First-principles data

Formula & Space group & Theory & Result \\
\hline
tetragonal Sr5Sb2OS & P4/mmm & r²SCAN+rVV10 shifted to the HSE06 gap & RI at 589 nm (polarization ⊥ c) 2.91; n (E ∥ c, λ = 589 nm) 2.94 \\
orthorhombic Al4CuPdCa2 & Amm2 & r2SCAN & elastic constant C44 41.7 GPa; elastic constant C55 37.7 GPa; elastic constant C66 73.7 GPa \\
monoclinic Hf2KTe4 & C2/m & r²SCAN+rVV10 & DOS at E_F with SOC 0.37 per eV per atom \\
trigonal In6Pd2Rh & P-3m1 & r2SCAN & interband ε_2 at 3 eV 11; interband ε_2 at 5 eV 4.4 \\